Relaxed structures from a DFT study of an Al vacancy near the interface of pseudomorphic Al0.5Ga0.5N on GaN(0001)

They can include metastable forms and reference structures, such as a clean host or a free molecule. Learned potentials proposed many of the starting structures, and made any amorphous part.

A periodic cell (Al39Ga120N160, charge -2, net moment 1 μB), relaxed in r2SCAN:
319
Lattice="12.7344 0 0 0 11.0283 0 0 0 25.6158" pbc="T T T"
N 3.177 1.834 0.642
N 6.37 1.84 0.731
N 9.544 1.836 0.69
N 12.725 1.841 0.744
N 1.581 4.596 0.689
N 4.779 4.596 0.731
N 7.956 4.593 0.688
N 11.138 4.596 0.736
N 3.183 7.349 0.733
N 6.364 7.349 0.687
N 12.727 7.349 0.691
N 9.549 7.353 0.735
N 1.589 10.1 0.743
N 4.771 10.099 0.688
N 7.959 10.109 0.732
N 11.136 10.107 0.691
Ga 1.603 0.925 1.323
Ga 4.758 0.919 1.304
Ga 7.957 0.922 1.345
Ga 11.132 0.915 1.338
Ga 0.002 3.68 1.348
Ga 3.176 3.661 1.304
Ga 6.368 3.676 1.341
Ga 9.541 3.672 1.335
Ga 1.584 6.428 1.333
Ga 4.778 6.431 1.342
Ga 7.95 6.428 1.333
Ga 11.143 6.435 1.348
Ga 3.188 9.189 1.345
Ga 6.359 9.186 1.331
Ga 9.551 9.193 1.347
Ga 12.725 9.185 1.338
N 1.592 0.92 3.295
N 4.769 0.918 3.284
N 7.959 0.918 3.307
N 11.136 0.916 3.303
N 3.179 3.672 3.284
N 6.368 3.676 3.304
N 9.546 3.674 3.3
N 12.732 3.677 3.309
N 1.587 6.432 3.299
N 4.775 6.434 3.305
N 7.955 6.431 3.299
N 11.141 6.433 3.309
N 3.184 9.189 3.307
N 6.364 9.188 3.298
N 9.55 9.19 3.308
N 12.728 9.187 3.302
Ga 0 1.835 3.923
Ga 3.183 1.838 3.921
Ga 6.36 1.835 3.92
Ga 9.548 1.837 3.934
Ga 1.594 4.593 3.926
Ga 4.769 4.591 3.92
Ga 7.956 4.594 3.932
Ga 11.139 4.593 3.93
Ga -0.001 7.351 3.934
Ga 3.181 7.351 3.928
Ga 6.365 7.352 3.931
Ga 9.547 7.351 3.93
Ga 1.59 10.111 3.922
Ga 4.774 10.112 3.924
Ga 7.955 10.108 3.928
Ga 11.14 10.108 3.935
N 3.183 1.838 5.884
N 6.365 1.837 5.884
N 9.55 1.838 5.892
N 12.733 1.837 5.886
N 1.591 4.594 5.887
N 4.773 4.594 5.883
N 7.958 4.595 5.891
N 11.141 4.595 5.891
N 3.182 7.351 5.888
N 6.366 7.352 5.89
N 9.549 7.352 5.89
N 12.733 7.352 5.893
N 1.59 10.109 5.886
N 4.775 10.11 5.886
N 7.958 10.108 5.889
N 11.141 10.108 5.893
Ga 1.591 0.919 6.519
Ga 4.774 0.919 6.519
Ga 7.956 0.919 6.522
Ga 11.142 0.919 6.523
Ga -0.001 3.675 6.521
Ga 3.183 3.675 6.519
Ga 6.364 3.675 6.519
Ga 9.549 3.676 6.524
Ga 1.591 6.432 6.521
Ga 4.774 6.431 6.52
Ga 7.958 6.433 6.524
Ga 11.141 6.433 6.525
Ga 0 9.191 6.523
Ga 3.182 9.191 6.519
Ga 6.365 9.19 6.521
Ga 9.549 9.19 6.525
N 1.591 0.919 8.477
N 4.775 0.919 8.474
N 7.958 0.919 8.479
N 11.143 0.919 8.478
N -0.001 3.676 8.479
N 3.183 3.676 8.474
N 6.367 3.676 8.477
N 9.55 3.676 8.478
N 1.591 6.433 8.476
N 4.775 6.433 8.477
N 7.959 6.434 8.478
N 11.141 6.434 8.481
N 0 9.191 8.478
N 3.183 9.191 8.477
N 6.367 9.19 8.476
N 9.55 9.19 8.481
Ga 0 1.837 9.118
Ga 3.185 1.839 9.114
Ga 6.365 1.837 9.117
Ga 9.551 1.839 9.116
Ga 1.593 4.596 9.115
Ga 4.774 4.594 9.116
Ga 7.959 4.596 9.115
Ga 11.141 4.595 9.118
Ga 0.001 7.353 9.117
Ga 3.182 7.351 9.116
Ga 6.367 7.353 9.115
Ga 9.549 7.352 9.121
Ga 1.591 10.109 9.118
Ga 4.776 10.11 9.114
Ga 7.957 10.109 9.119
Ga 11.143 10.11 9.117
N -0.001 1.836 11.071
N 3.187 1.84 11.062
N 6.366 1.837 11.068
N 9.554 1.84 11.066
N 1.595 4.597 11.063
N 4.774 4.595 11.067
N 7.963 4.598 11.064
N 11.14 4.596 11.071
N 0.002 7.354 11.066
N 3.182 7.35 11.067
N 6.37 7.354 11.065
N 9.549 7.352 11.075
N 1.59 10.109 11.071
N 4.779 10.111 11.063
N 7.958 10.108 11.071
N 11.145 10.111 11.067
Ga 1.597 0.922 11.711
Ga 4.774 0.919 11.72
Ga 7.961 0.92 11.71
Ga 11.141 0.919 11.72
Ga 0.002 3.679 11.705
Ga 3.184 3.675 11.72
Ga 6.369 3.678 11.706
Ga 9.549 3.676 11.72
Ga 1.592 6.433 11.72
Ga 4.777 6.434 11.709
Ga 7.957 6.433 11.721
Ga 11.145 6.435 11.711
Ga -0.001 9.19 11.72
Ga 3.187 9.19 11.706
Ga 6.366 9.19 11.72
Ga 9.552 9.193 11.713
N 0.031 3.697 13.646
N 6.404 3.697 13.643
N 4.809 6.455 13.649
N 3.217 9.206 13.647
N 1.629 0.94 13.655
N 4.747 0.902 13.672
N 7.995 0.938 13.651
N 11.113 0.902 13.677
N 3.155 3.66 13.672
N 9.522 3.66 13.678
N 1.562 6.418 13.674
N 7.93 6.417 13.678
N 11.176 6.454 13.657
N 6.34 9.173 13.674
N 9.585 9.212 13.659
N 12.703 9.174 13.678
Ga 0.005 1.844 14.28
Al 3.194 1.844 14.284
Ga 6.37 1.843 14.289
Al 9.552 1.839 14.273
Al 1.595 4.596 14.273
Ga 4.781 4.596 14.29
Al 7.959 4.595 14.272
Ga 11.148 4.597 14.288
Al 0.004 7.353 14.276
Ga 3.188 7.352 14.292
Al 6.367 7.354 14.275
Ga 9.553 7.356 14.289
Ga 1.6 10.109 14.281
Al 4.777 10.11 14.274
Ga 7.959 10.114 14.292
Al 11.146 10.112 14.276
N 1.546 4.58 16.142
N 4.74 10.075 16.143
N 3.162 1.824 16.163
N 9.525 1.822 16.159
N 0.032 1.864 16.223
N 6.411 1.867 16.217
N 4.823 4.615 16.217
N 7.934 4.58 16.159
N 11.172 4.617 16.237
N 6.339 7.333 16.158
N 12.701 7.339 16.161
N 3.214 7.362 16.239
N 9.582 7.376 16.239
N 1.629 10.122 16.224
N 7.989 10.131 16.239
N 11.114 10.097 16.165
Al 1.62 0.933 16.782
Al 7.958 0.931 16.821
Ga 11.143 0.925 16.822
Al 0.015 3.686 16.81
Al 6.37 3.677 16.811
Ga 9.543 3.673 16.817
Ga 1.586 6.415 16.83
Al 4.785 6.425 16.822
Ga 7.948 6.43 16.817
Al 11.15 6.442 16.811
Ga 0.001 9.191 16.823
Al 3.198 9.191 16.812
Ga 6.349 9.19 16.83
Al 9.556 9.202 16.815
Ga 4.77 0.915 16.876
Ga 3.18 3.671 16.878
N 1.391 0.802 18.632
N 4.95 0.764 18.713
N 8.037 0.947 18.702
N 0.026 3.712 18.701
N 6.413 3.699 18.697
N 3.135 3.897 18.715
N 4.838 6.478 18.704
N 11.171 6.459 18.702
N 3.226 9.198 18.702
N 9.593 9.215 18.704
N 11.109 0.914 18.776
N 9.525 3.663 18.774
N 7.942 6.403 18.773
N 1.526 6.46 18.778
N 6.372 9.128 18.778
N 12.691 9.173 18.776
Ga 6.343 1.829 19.33
Al 9.55 1.842 19.346
Al 1.602 4.612 19.338
Ga 4.754 4.576 19.33
Al 7.949 4.582 19.341
Ga 11.151 4.607 19.344
Ga 3.2 7.34 19.332
Al 6.377 7.336 19.347
Ga 9.556 7.362 19.341
Al 12.717 7.363 19.348
Al 4.796 10.105 19.337
Ga 7.959 10.129 19.332
Al 11.141 10.12 19.343
Ga 0.004 1.881 19.375
Ga 1.625 10.084 19.371
N 9.516 1.821 21.241
N 1.538 4.589 21.24
N 7.926 4.572 21.238
N 6.34 7.325 21.244
N 12.687 7.336 21.243
N 4.745 10.066 21.239
N 11.104 10.093 21.239
N 0.018 1.862 21.323
N 6.408 1.859 21.305
N 4.814 4.617 21.306
N 11.169 4.616 21.311
N 3.214 7.366 21.307
N 9.58 7.372 21.308
N 1.617 10.112 21.322
N 7.992 10.129 21.305
N 3.128 1.804 21.501
Ga 4.74 0.924 21.811
Ga 3.171 3.641 21.812
Al 1.601 0.923 21.883
Al 7.954 0.926 21.863
Ga 11.13 0.919 21.875
Al 0.01 3.684 21.877
Al 6.36 3.671 21.861
Ga 9.539 3.671 21.869
Ga 1.582 6.426 21.864
Al 4.779 6.425 21.863
Ga 7.949 6.422 21.869
Al 11.143 6.436 21.873
Al 3.194 9.191 21.872
Ga 6.356 9.184 21.864
Al 9.551 9.197 21.867
Ga 12.722 9.185 21.875
N 1.576 0.91 23.804
N 4.767 0.878 23.84
N 7.997 0.938 23.768
N 11.094 0.896 23.84
N 0.029 3.696 23.779
N 3.144 3.69 23.84
N 6.402 3.696 23.769
N 9.513 3.655 23.837
N 1.549 6.421 23.836
N 7.925 6.409 23.836
N 4.812 6.458 23.769
N 11.172 6.451 23.774
N 3.216 9.208 23.776
N 6.338 9.163 23.835
N 9.584 9.208 23.77
N 12.687 9.162 23.84
Al 3.176 1.834 24.293
Ga 6.363 1.833 24.378
Al 9.54 1.834 24.4
Ga 12.727 1.836 24.4
Al 1.593 4.596 24.395
Ga 4.769 4.596 24.377
Al 7.949 4.588 24.398
Ga 11.144 4.594 24.392
Al 6.363 7.348 24.396
Al 12.726 7.348 24.401
Ga 3.187 7.353 24.385
Ga 9.551 7.354 24.39
Ga 1.587 10.102 24.398
Al 4.776 10.109 24.393
Ga 7.959 10.113 24.385
Al 11.134 10.107 24.401

A periodic cell (Al39Ga120N160, charge +1), relaxed in r2SCAN:
319
Lattice="12.7344 0 0 0 11.0283 0 0 0 25.6158" pbc="T T T"
N 0.031 1.829 0.696
N 3.204 1.831 0.653
N 6.389 1.832 0.724
N 9.575 1.83 0.676
N 1.614 4.582 0.652
N 4.79 4.587 0.711
N 7.978 4.588 0.682
N 11.168 4.588 0.715
N 0.018 7.346 0.667
N 3.201 7.347 0.715
N 6.381 7.342 0.681
N 9.571 7.346 0.724
N 1.612 10.112 0.7
N 4.79 10.102 0.672
N 7.98 10.102 0.73
N 11.161 10.102 0.668
Ga 1.619 0.917 1.343
Ga 4.789 0.909 1.336
Ga 11.163 0.909 1.331
Ga 0.027 3.669 1.338
Ga 3.195 3.664 1.334
Ga 9.568 3.667 1.339
Ga 1.602 6.42 1.328
Ga 4.794 6.429 1.349
Ga 7.972 6.424 1.343
Ga 11.167 6.429 1.346
Ga 0.014 9.183 1.328
Ga 3.203 9.189 1.343
Ga 6.378 9.18 1.34
Ga 7.988 0.915 1.353
Ga 6.39 3.674 1.35
Ga 9.577 9.187 1.351
N 1.606 0.916 3.292
N 4.782 0.914 3.29
N 7.972 0.916 3.302
N 11.155 0.914 3.287
N 0.014 3.67 3.29
N 3.191 3.668 3.287
N 6.377 3.673 3.299
N 9.56 3.671 3.293
N 1.599 6.424 3.284
N 4.785 6.428 3.299
N 7.966 6.428 3.296
N 11.155 6.429 3.297
N 0.01 9.185 3.285
N 3.193 9.187 3.294
N 6.373 9.185 3.295
N 9.564 9.187 3.302
Ga 0.011 1.833 3.93
Ga 3.194 1.834 3.936
Ga 6.375 1.833 3.933
Ga 9.564 1.834 3.935
Ga 1.601 4.59 3.933
Ga 4.782 4.59 3.933
Ga 7.969 4.591 3.937
Ga 11.153 4.589 3.93
Ga 0.011 7.348 3.931
Ga 3.19 7.347 3.93
Ga 6.375 7.348 3.938
Ga 9.56 7.347 3.933
Ga 1.6 10.105 3.93
Ga 4.783 10.105 3.936
Ga 7.967 10.104 3.934
Ga 11.155 10.106 3.934
N 0.002 1.835 5.887
N 3.184 1.836 5.89
N 6.367 1.835 5.889
N 9.552 1.835 5.89
N 1.593 4.592 5.888
N 4.775 4.592 5.889
N 7.959 4.592 5.891
N 11.144 4.591 5.886
N 3.184 7.35 5.887
N 6.367 7.35 5.892
N 9.551 7.349 5.889
N 0.002 7.35 5.887
N 1.593 10.107 5.887
N 4.775 10.107 5.89
N 7.958 10.106 5.89
N 11.144 10.107 5.889
Ga 1.591 0.916 6.527
Ga 4.775 0.917 6.528
Ga 7.958 0.916 6.526
Ga 11.143 0.917 6.525
Ga 0 3.673 6.525
Ga 3.184 3.674 6.527
Ga 6.366 3.673 6.528
Ga 9.551 3.674 6.525
Ga 1.592 6.431 6.524
Ga 4.774 6.43 6.527
Ga 7.958 6.431 6.526
Ga 11.143 6.43 6.523
Ga 0.001 9.188 6.525
Ga 3.183 9.188 6.526
Ga 6.366 9.188 6.528
Ga 9.55 9.188 6.525
N 1.583 0.918 8.486
N 4.765 0.918 8.485
N 7.947 0.918 8.486
N 11.133 0.919 8.483
N 3.176 3.675 8.484
N 6.357 3.674 8.487
N 9.541 3.675 8.482
N 12.726 3.675 8.484
N 1.585 6.432 8.481
N 4.766 6.432 8.487
N 7.949 6.432 8.483
N 11.134 6.432 8.482
N 3.175 9.19 8.486
N 6.356 9.191 8.485
N 9.54 9.19 8.485
N 12.727 9.19 8.482
Ga 3.175 1.838 9.119
Ga 6.354 1.837 9.122
Ga 9.54 1.838 9.116
Ga 12.724 1.836 9.118
Ga 1.585 4.595 9.116
Ga 4.765 4.594 9.122
Ga 7.949 4.595 9.117
Ga 11.131 4.594 9.115
Ga 3.174 7.352 9.12
Ga 6.358 7.354 9.118
Ga 9.54 7.351 9.116
Ga 12.726 7.352 9.113
Ga 1.582 10.108 9.12
Ga 4.766 10.111 9.121
Ga 7.946 10.109 9.121
Ga 11.133 10.109 9.114
N 3.167 1.841 11.079
N 6.341 1.837 11.085
N 9.529 1.839 11.075
N 12.713 1.836 11.081
N 1.579 4.597 11.075
N 4.756 4.595 11.085
N 7.941 4.597 11.076
N 11.122 4.594 11.075
N 3.165 7.356 11.081
N 6.351 7.359 11.078
N 9.53 7.351 11.076
N 12.72 7.354 11.07
N 1.573 10.11 11.085
N 4.758 10.117 11.082
N 7.935 10.111 11.084
N 11.125 10.11 11.072
Ga 1.575 0.922 11.707
Ga 4.75 0.922 11.728
Ga 7.935 0.923 11.711
Ga 11.117 0.918 11.709
Ga 3.164 3.675 11.722
Ga 6.35 3.676 11.711
Ga 9.53 3.677 11.713
Ga 12.718 3.679 11.698
Ga 1.574 6.434 11.712
Ga 4.759 6.436 11.707
Ga 7.938 6.434 11.714
Ga 11.125 6.434 11.698
Ga 3.169 9.194 11.712
Ga 6.343 9.194 11.723
Ga 9.53 9.191 11.701
Ga 12.713 9.189 11.709
N 1.595 0.941 13.672
N 4.705 0.913 13.709
N 7.95 0.944 13.674
N 11.076 0.903 13.681
N 0.007 3.696 13.655
N 3.13 3.657 13.695
N 6.375 3.69 13.671
N 9.494 3.661 13.683
N 1.541 6.42 13.68
N 7.901 6.418 13.685
N 4.783 6.458 13.663
N 11.15 6.452 13.654
N 3.194 9.218 13.677
N 6.302 9.185 13.7
N 9.551 9.21 13.657
N 12.677 9.174 13.681
Al 3.145 1.847 14.287
Ga 6.327 1.841 14.299
Al 9.515 1.843 14.261
Ga 12.697 1.843 14.254
Al 1.569 4.6 14.26
Ga 4.755 4.603 14.281
Al 7.934 4.598 14.263
Ga 11.12 4.598 14.269
Ga 3.162 7.356 14.278
Al 6.343 7.36 14.264
Ga 9.529 7.353 14.269
Al 12.711 7.351 14.255
Ga 1.562 10.109 14.265
Al 4.747 10.127 14.289
Ga 7.933 10.114 14.278
Al 11.112 10.109 14.253
N 1.527 4.582 16.147
N 12.674 7.33 16.149
N 11.073 10.087 16.148
N 3.074 1.823 16.22
N 9.469 1.822 16.159
N 12.711 1.852 16.228
N 4.792 4.626 16.231
N 7.901 4.578 16.163
N 11.149 4.607 16.232
N 3.188 7.385 16.243
N 6.312 7.353 16.162
N 9.559 7.368 16.231
N 1.58 10.126 16.244
N 4.706 10.133 16.21
N 7.959 10.135 16.243
N 6.326 1.851 16.292
Al 1.514 0.91 16.757
Al 7.92 0.925 16.808
Ga 11.078 0.905 16.791
Ga 3.148 3.702 16.85
Al 6.344 3.694 16.806
Ga 9.52 3.675 16.798
Al 12.72 3.68 16.787
Ga 1.557 6.428 16.798
Al 4.759 6.45 16.8
Ga 7.929 6.435 16.795
Al 11.125 6.429 16.791
Al 3.155 9.203 16.808
Ga 6.333 9.201 16.805
Al 9.523 9.189 16.792
Ga 12.677 9.171 16.791
Ga 4.671 0.957 16.862
N 7.96 0.948 18.708
N 11.068 0.883 18.744
N 0.051 3.639 18.68
N 6.402 3.714 18.705
N 3.169 3.857 18.723
N 11.168 6.431 18.687
N 4.813 6.517 18.692
N 9.555 9.202 18.689
N 12.653 9.156 18.746
N 3.166 9.27 18.703
N 9.511 3.656 18.76
N 1.526 6.434 18.757
N 7.917 6.425 18.758
N 6.311 9.21 18.77
N 4.629 0.988 18.995
Ga 0.064 1.728 19.241
Al 9.545 1.84 19.327
Al 1.595 4.586 19.297
Ga 4.773 4.637 19.302
Al 7.963 4.609 19.33
Ga 11.162 4.567 19.318
Ga 9.556 7.346 19.326
Al 12.71 7.346 19.321
Ga 3.157 7.365 19.315
Al 6.365 7.369 19.328
Ga 7.959 10.12 19.343
Al 11.106 10.097 19.315
Ga 1.503 10.214 19.26
Ga 6.424 1.912 19.401
Al 4.739 10.048 19.388
N 3.439 1.503 19.573
N 3.377 1.608 20.907
N 0.083 1.837 21.229
N 9.555 1.814 21.219
N 1.573 4.556 21.201
N 7.95 4.573 21.223
N 6.359 7.321 21.22
N 12.707 7.323 21.215
N 1.637 10.12 21.241
N 11.119 10.081 21.209
N 6.48 1.865 21.332
N 4.847 4.611 21.281
N 11.199 4.599 21.279
N 3.224 7.36 21.28
N 9.6 7.362 21.288
N 4.778 10.038 21.252
N 8.012 10.122 21.301
Al 1.598 0.883 21.785
Ga 11.169 0.902 21.839
Al 0.022 3.656 21.83
Ga 3.209 3.796 21.825
Ga 12.732 9.177 21.841
Ga 4.929 0.842 21.88
Al 8.031 0.91 21.885
Al 6.414 3.689 21.884
Ga 9.568 3.666 21.861
Ga 1.588 6.434 21.851
Al 4.803 6.449 21.856
Ga 7.977 6.421 21.867
Al 11.161 6.422 21.857
Al 3.194 9.176 21.855
Ga 6.406 9.151 21.884
Al 9.577 9.18 21.864
N 1.69 0.945 23.672
N 0.058 3.681 23.726
N 4.83 6.447 23.748
N 11.2 6.444 23.749
N 3.237 9.201 23.743
N 4.778 0.889 23.802
N 8.032 0.929 23.769
N 11.148 0.893 23.798
N 3.178 3.628 23.753
N 9.541 3.649 23.817
N 6.432 3.694 23.767
N 1.578 6.399 23.804
N 7.947 6.406 23.822
N 6.36 9.159 23.83
N 9.612 9.203 23.755
N 12.728 9.167 23.799
Ga 0.044 1.833 24.362
Al 3.218 1.823 24.379
Ga 6.415 1.839 24.4
Al 9.586 1.831 24.399
Al 1.602 4.578 24.374
Ga 4.812 4.594 24.385
Al 7.987 4.59 24.406
Ga 11.173 4.589 24.383
Al 0.017 7.343 24.388
Ga 3.205 7.345 24.386
Al 6.387 7.338 24.406
Ga 9.58 7.347 24.393
Ga 1.623 10.11 24.367
Al 4.794 10.088 24.397
Ga 7.994 10.101 24.403
Al 11.166 10.101 24.389

A periodic cell (Al39Ga120N160, charge +2, net moment 1 μB), relaxed in r2SCAN:
319
Lattice="12.7344 0 0 0 11.0283 0 0 0 25.6158" pbc="T T T"
N 0.001 1.839 0.734
N 3.182 1.837 0.679
N 6.369 1.839 0.733
N 9.549 1.837 0.688
N 1.59 4.595 0.688
N 4.777 4.596 0.734
N 7.958 4.594 0.688
N 11.144 4.596 0.733
N 3.185 7.353 0.734
N 6.366 7.351 0.688
N 9.552 7.353 0.731
N 12.732 7.351 0.688
N 1.593 10.11 0.734
N 4.774 10.108 0.688
N 7.961 10.11 0.732
N 11.141 10.108 0.687
Ga 4.77 0.916 1.341
Ga 11.137 0.915 1.343
Ga 3.179 3.672 1.341
Ga 9.546 3.673 1.343
Ga 1.587 6.431 1.344
Ga 7.955 6.43 1.342
Ga 6.364 9.187 1.342
Ga 12.728 9.187 1.343
Ga 1.599 0.923 1.353
Ga 7.966 0.921 1.355
Ga 0.005 3.68 1.355
Ga 6.374 3.68 1.355
Ga 4.782 6.437 1.356
Ga 11.148 6.437 1.354
Ga 3.19 9.193 1.355
Ga 9.557 9.193 1.354
N 1.593 0.921 3.306
N 4.771 0.918 3.299
N 7.959 0.92 3.308
N 11.139 0.918 3.3
N 0.001 3.678 3.308
N 3.18 3.675 3.299
N 6.367 3.677 3.308
N 9.547 3.675 3.301
N 1.589 6.432 3.301
N 4.776 6.434 3.308
N 7.956 6.433 3.3
N 11.143 6.435 3.308
N 3.184 9.192 3.308
N 6.364 9.19 3.3
N 9.551 9.192 3.307
N 12.731 9.19 3.3
Ga 3.182 1.839 3.941
Ga 6.363 1.838 3.937
Ga 9.549 1.839 3.941
Ga 12.731 1.838 3.938
Ga 1.59 4.596 3.941
Ga 4.771 4.595 3.938
Ga 7.957 4.596 3.941
Ga 11.138 4.595 3.938
Ga 3.179 7.352 3.938
Ga 6.365 7.353 3.941
Ga 9.547 7.352 3.938
Ga 12.732 7.353 3.941
Ga 1.588 10.11 3.938
Ga 4.773 10.111 3.941
Ga 7.955 10.109 3.938
Ga 11.14 10.11 3.941
N 0 1.838 5.892
N 3.184 1.838 5.894
N 6.366 1.838 5.892
N 9.551 1.838 5.894
N 1.592 4.595 5.894
N 4.774 4.595 5.892
N 7.959 4.595 5.894
N 11.142 4.595 5.892
N 0 7.353 5.894
N 3.183 7.352 5.892
N 6.367 7.353 5.894
N 9.55 7.352 5.891
N 1.591 10.11 5.892
N 4.775 10.11 5.894
N 7.958 10.109 5.892
N 11.143 10.11 5.894
Ga 1.593 0.919 6.532
Ga 4.777 0.919 6.532
Ga 7.96 0.918 6.531
Ga 11.145 0.919 6.531
Ga 0.001 3.676 6.531
Ga 3.185 3.676 6.532
Ga 6.368 3.676 6.531
Ga 9.553 3.676 6.531
Ga 1.594 6.433 6.531
Ga 4.777 6.433 6.531
Ga 7.961 6.433 6.531
Ga 11.144 6.433 6.531
Ga 0.002 9.19 6.531
Ga 3.185 9.19 6.531
Ga 6.369 9.19 6.531
Ga 9.552 9.19 6.531
N 1.59 0.919 8.485
N 4.774 0.919 8.483
N 7.957 0.919 8.484
N 11.141 0.919 8.482
N 3.182 3.676 8.483
N 6.365 3.676 8.485
N 9.549 3.676 8.481
N 12.733 3.676 8.485
N 1.59 6.433 8.482
N 4.774 6.433 8.484
N 7.958 6.434 8.481
N 11.14 6.433 8.483
N -0.001 9.191 8.482
N 3.182 9.191 8.485
N 6.366 9.191 8.482
N 9.549 9.19 8.483
Ga 3.182 1.839 9.121
Ga 6.363 1.837 9.123
Ga 9.549 1.839 9.119
Ga 12.73 1.837 9.123
Ga 1.59 4.596 9.12
Ga 4.771 4.595 9.122
Ga 7.958 4.596 9.119
Ga 11.138 4.595 9.121
Ga 3.179 7.351 9.121
Ga 6.366 7.353 9.119
Ga 9.547 7.352 9.122
Ga 12.732 7.353 9.119
Ga 1.587 10.109 9.123
Ga 4.774 10.11 9.12
Ga 7.955 10.109 9.122
Ga 11.14 10.11 9.119
N 3.184 1.839 11.074
N 6.363 1.836 11.077
N 9.551 1.84 11.069
N 12.731 1.836 11.078
N 1.593 4.596 11.072
N 4.771 4.594 11.077
N 7.96 4.597 11.069
N 11.137 4.594 11.074
N 3.179 7.35 11.074
N 0 7.353 11.069
N 6.368 7.353 11.07
N 9.547 7.351 11.076
N 1.587 10.108 11.078
N 4.777 10.111 11.072
N 7.955 10.107 11.075
N 11.142 10.11 11.069
Ga 1.592 0.92 11.706
Ga 4.773 0.917 11.715
Ga 7.961 0.919 11.703
Ga 11.138 0.917 11.713
Ga 3.181 3.675 11.715
Ga 6.37 3.678 11.701
Ga 9.548 3.675 11.715
Ga 12.733 3.678 11.701
Ga 1.588 6.433 11.714
Ga 4.776 6.435 11.703
Ga 7.957 6.432 11.716
Ga 11.142 6.434 11.705
Ga 3.184 9.189 11.701
Ga 6.366 9.188 11.714
Ga 9.551 9.191 11.706
Ga 12.729 9.188 11.713
N 1.623 0.938 13.664
N 4.743 0.901 13.685
N 7.991 0.936 13.655
N 11.108 0.9 13.677
N 0.027 3.697 13.651
N 3.152 3.658 13.685
N 6.401 3.696 13.652
N 9.519 3.658 13.679
N 1.559 6.417 13.679
N 7.928 6.416 13.68
N 4.806 6.453 13.655
N 11.171 6.452 13.656
N 3.215 9.205 13.652
N 6.337 9.171 13.679
N 9.581 9.209 13.657
N 12.699 9.171 13.677
Al 3.185 1.839 14.252
Ga 6.374 1.842 14.262
Al 9.55 1.839 14.259
Ga 12.726 1.843 14.259
Al 1.586 4.598 14.252
Ga 4.782 4.599 14.263
Al 7.961 4.597 14.259
Ga 11.14 4.598 14.272
Ga 3.183 7.351 14.271
Al 6.368 7.352 14.259
Ga 9.55 7.354 14.273
Al 12.731 7.352 14.259
Ga 1.591 10.101 14.259
Al 4.775 10.103 14.253
Ga 7.96 10.11 14.272
Al 11.14 10.11 14.26
N 1.551 4.577 16.149
N 4.74 10.082 16.149
N 3.153 1.82 16.177
N 9.517 1.821 16.155
N 0.022 1.861 16.218
N 6.401 1.86 16.222
N 4.811 4.613 16.223
N 7.927 4.577 16.157
N 11.17 4.614 16.233
N 6.335 7.332 16.156
N 12.697 7.333 16.156
N 3.211 7.365 16.235
N 9.579 7.372 16.233
N 1.622 10.117 16.219
N 7.986 10.127 16.234
N 11.109 10.092 16.158
Al 1.586 0.916 16.736
Ga 4.772 0.912 16.759
Al 7.965 0.922 16.79
Ga 11.131 0.916 16.795
Al -0.001 3.681 16.79
Ga 3.176 3.677 16.759
Al 6.375 3.681 16.788
Ga 9.542 3.672 16.797
Ga 1.578 6.431 16.794
Al 4.782 6.437 16.791
Ga 7.953 6.429 16.798
Al 11.143 6.437 16.794
Al 3.187 9.188 16.79
Ga 6.361 9.182 16.795
Al 9.554 9.194 16.796
Ga 12.723 9.184 16.795
N 1.379 0.797 18.615
N 5.005 0.749 18.68
N 8.01 0.937 18.69
N 0.023 3.701 18.693
N 6.412 3.701 18.691
N 3.151 3.961 18.68
N 4.819 6.468 18.692
N 11.171 6.453 18.692
N 3.216 9.2 18.694
N 9.586 9.211 18.693
N 11.097 0.902 18.76
N 9.518 3.657 18.762
N 1.544 6.436 18.761
N 7.933 6.412 18.762
N 6.352 9.153 18.76
N 12.689 9.164 18.76
Al 9.547 1.842 19.335
Al 7.967 4.599 19.334
Ga 11.133 4.607 19.336
Ga 3.187 7.343 19.336
Al 6.381 7.342 19.336
Ga 9.557 7.36 19.334
Al 12.71 7.353 19.335
Ga 7.972 10.112 19.334
Al 11.133 10.109 19.332
Ga 6.429 1.874 19.355
Ga 12.691 1.875 19.36
Al 1.519 4.637 19.358
Ga 4.839 4.629 19.355
Al 4.779 10.026 19.358
Ga 1.598 10.053 19.359
N 9.514 1.82 21.227
N 1.544 4.579 21.235
N 7.923 4.574 21.227
N 6.335 7.33 21.228
N 12.693 7.33 21.228
N 4.739 10.076 21.235
N 11.105 10.09 21.226
N 0.019 1.86 21.305
N 6.408 1.861 21.302
N 4.816 4.62 21.302
N 11.171 4.613 21.299
N 3.213 7.368 21.298
N 9.581 7.371 21.297
N 1.618 10.115 21.305
N 7.989 10.129 21.297
N 3.152 1.82 21.476
Al 1.542 0.891 21.88
Ga 4.812 0.889 21.869
Al 7.973 0.919 21.874
Ga 11.118 0.909 21.874
Ga 3.175 3.723 21.87
Al 6.379 3.683 21.882
Ga 9.54 3.672 21.872
Al 12.729 3.681 21.884
Ga 1.576 6.44 21.876
Al 4.784 6.446 21.875
Ga 7.954 6.427 21.871
Al 11.141 6.435 21.872
Al 3.185 9.187 21.883
Ga 6.371 9.177 21.875
Al 9.553 9.191 21.868
Ga 12.709 9.176 21.874
N 1.619 0.935 23.77
N 4.748 0.895 23.831
N 7.996 0.94 23.766
N 11.106 0.899 23.83
N 0.033 3.698 23.772
N 3.149 3.665 23.832
N 6.404 3.698 23.771
N 9.515 3.656 23.829
N 1.555 6.416 23.83
N 7.925 6.413 23.828
N 4.811 6.456 23.767
N 11.177 6.454 23.766
N 3.218 9.209 23.771
N 6.334 9.169 23.829
N 9.586 9.211 23.764
N 12.697 9.169 23.83
Al 3.181 1.837 24.395
Ga 6.379 1.843 24.4
Al 9.547 1.838 24.406
Ga 12.73 1.845 24.401
Al 1.583 4.598 24.408
Ga 4.786 4.603 24.401
Al 7.958 4.595 24.406
Ga 11.143 4.601 24.398
Al 6.367 7.35 24.405
Al 12.727 7.35 24.406
Ga 3.188 7.352 24.4
Ga 9.555 7.356 24.395
Ga 1.595 10.102 24.401
Al 4.774 10.101 24.407
Ga 7.965 10.112 24.396
Al 11.136 10.107 24.405
